First-principles data

Task: estimate the HSE06 ΔSCF on r2SCAN+rVV10 geometries result for a Sn atom (in C4H12N2Sn; bonded to 2 N, and to 2 O of the surface) of the adsorbed product of the step O-H* + O-Sn(NMe2)3* → (O)2Sn(NMe2)2* + HNMe2 (earlier: Sn(NMe2)4 binds at O-H and loses NMe2 as HNMe2) on amorphous SiO2 with 4.1 OH per nm² (coverage 0.69 per nm²) (remark: its lab check passed, but had no case like this; one small patch, and a learned potential made the glass; the surface is metastable, as it has a lower form; its calibration, in a metal, may not carry over; the product may have lower forms).
Answer: BE(Sn 3d5/2) relative to E_vac of the surface prior to adsorption (single-line experimental calibration) 493.39 eV